First-principles data

Q: What does GGA-PBE give for the (100) surface of Si3GeSn2 (Imm2) (8.2 Å film, hydrogen-capped)?
A: The EA is 3.60 eV.